Computed values

According to GGA-PBE, orthorhombic Al$_2$BGaNP$_3$ (Amm2, #38) has a theoretical energy of the lowest unoccupied state relative to the highest occupied state of 0.034 eV.